DFT results

1. La₂Ni₄AgP₃ [P-4m2], neutral Niᵢ, relative to the pure elements, supercell of 30 atoms: HSE06 (remark: doubtful: it includes the strain energy of another functional's geometry) formation energy E_f 0.85 eV
2. PdZn₃(100) surface [I4/mmm], film 5.7 angstroms in thickness: HSE06 N(E) within ~0.2 eV of E_F 0.279 states/eV per atom